Simulation summary

PdNi2InSb (P3m1) / PET-OMat-S (machine-learned potential) / volume 16.9 Å³ per atom
K2Li2HfS4 (C2/m) / PBEsol / elastic Debye temperature 320.2 K